compound & case & functional & remark & result \\
\hline
hydroxylated alpha-phase Al2O3 (0001) with 15.3 × 10¹⁴ bridging OH groups per cm² & Si atom (bonded to 4 F, and to O of the surface) of intact adsorbed SiF4, θ = 0.73 nm⁻² & r2SCAN+rVV10 & a bond of the surface opens & d_min(Si–F) 1.62 Å; longest Si-F bond distance 1.68 Å; Si–O bond length to the surface 1.72 Å; perpendicular height above the outermost heavy atom of the adsorbate-free substrate 2.0 Å \\
bare AlN(10-10) surface & Si atom (in F3Si; bonded to 3 F, and to N of the surface) of reacted SiF4 (split into F3Si (on Al and N) and F (on Al)), θ = 1.08 nm⁻² & r2SCAN+rVV10 & other products may be lower & d_min(Si–F) 1.56 Å; longest Si-F bond distance 1.71 Å; Si–N bond length to the surface 1.68 Å; perpendicular height above the outermost heavy atom of the adsorbate-free substrate 1.7 Å \\